Simulation summary

With WC, we obtain for the (110) surface plane of TiNb (space group P4/mmm, tetragonal) (14.5 Å thick) a calculated band gap of 0.00 eV.
Calculations on GdSbO4 (space group P2/c) with DFT-r2SCAN yield a shear modulus (Hill average) of 73.62 GPa, a Young's modulus (Hill average) of 186.3 GPa, a largest spin moment on one atom of 6.916 μB, a Poisson's ratio (Hill average) of 0.266, a longitudinal speed of sound in a polycrystal of 5.603 km/s and a transverse speed of sound in a polycrystal of 3.165 km/s.